With SCAN+rVV10, we obtain for orthorhombic hafnium lead oxide HfPb3O8 (Immm) (remark: doubtful: the cell and its end members may not have kept one structure) a ΔH_mix relative to PbO2 (P42/mnm) and HfO2 (P42/mnm) of 22.03 meV per atom. Calculations on orthorhombic hafnium lead oxide Hf3PbO8 (Immm) with PET-MAD-S 1.6 (machine-learned potential) (remark: doubtful: the cell and its end members may not have kept one structure) yield a ΔH_mix relative to PbO2 (P42/mnm) and HfO2 (P42/mnm) of 22.10 meV per atom.